DFT results

tetragonal Hf₅CN₄ (I4/m) was studied in PET-OMat-S (machine-learned potential), where its formation enthalpy equals -1.68 eV/atom.
monoclinic Co₂Cu₂In₃Al₃ (Pm) was studied in PBE, where its formation enthalpy equals -0.15 eV/atom.
Within PBE+D3(BJ), monoclinic BiSbTe₃ (P2/m) is found to have a formation enthalpy of -0.17 eV/atom.
Within PBEsol, Hf3ZrS4Se4 (P3m1) (remark: doubtful: it includes the strain energy of another functional's geometry) is found to have a formation enthalpy of -1.48 eV/atom.